First-principles data

Crystal, Symmetry, Functional, Result, expt.
HfS2 (hafnium disulfide), "Fd-3m, no. 227", DFT-r2SCAN, high-frequency relative permittivity 7.38; ionic dielectric constant ε_ion 27.0; real part of the refractive index 2.72; optical anisotropy Δn 0.000; normal-incidence reflectivity from ε_∞ 0.213; electronic polarisability 11.3 Å³ per formula unit, "HfS2 (CdI2 type, P-3m1): electronic permittivity 6.2 (in the basal plane, 298 K, infrared reflectance); HfS2 (P-3m1): refractive index 2.49"
AgF6SbSe2, "C2/c, no. 15", DFT-HSE06, high-frequency relative permittivity 2.78; real part of the refractive index 1.67; optical anisotropy Δn 0.047; normal-incidence reflectivity from ε_∞ 0.063; electronic polarisability 16.2 Å³ per formula unit, -
BaSi2O5 (barium disilicate), "Pnma, no. 62", DFT-r2SCAN, high-frequency relative permittivity 2.63; ionic dielectric constant ε_ion 5.06; real part of the refractive index 1.62; optical anisotropy Δn 0.028; normal-incidence reflectivity from ε_∞ 0.056; electronic polarisability 10.2 Å³ per formula unit, "refractive index 1.617 (sanbornite (β, orthorhombic), at 589 nm, single value for biaxial crystal)"
AgIn5Te8, "P-42m, no. 111", r2SCAN and r2SCAN+rVV10, high-frequency relative permittivity 9.36; ionic dielectric constant ε_ion 3.14; real part of the refractive index 3.06; optical anisotropy Δn 0.008; normal-incidence reflectivity from ε_∞ 0.257; electronic polarisability 85.9 Å³ per formula unit, -
TlPbI3 (thallium lead iodide), "Cmcm, no. 63", r2SCAN and r2SCAN+rVV10, high-frequency relative permittivity 6.15; ionic dielectric constant ε_ion 14.4; real part of the refractive index 2.48; optical anisotropy Δn 0.135; normal-incidence reflectivity from ε_∞ 0.181; electronic polarisability 30.6 Å³ per formula unit, -
C4H7InO5, "Cmcm, no. 63", DFT-HSE06, high-frequency relative permittivity 2.37; real part of the refractive index 1.54; optical anisotropy Δn 0.094; normal-incidence reflectivity from ε_∞ 0.045; electronic polarisability 12.9 Å³ per formula unit, -
La2O6Se, "C2/c, no. 15", DFT-r2SCAN, high-frequency relative permittivity 3.84; ionic dielectric constant ε_ion 10.9; real part of the refractive index 1.96; optical anisotropy Δn 0.058; normal-incidence reflectivity from ε_∞ 0.105; electronic polarisability 15.0 Å³ per formula unit, -
BaCaMnTe3, Cmcm, r2SCAN+rVV10 and PBEsol+U, high-frequency relative permittivity 7.07; ionic dielectric constant ε_ion 5.61; real part of the refractive index 2.66; optical anisotropy Δn 0.077; normal-incidence reflectivity from ε_∞ 0.206; electronic polarisability 31.9 Å³ per formula unit, -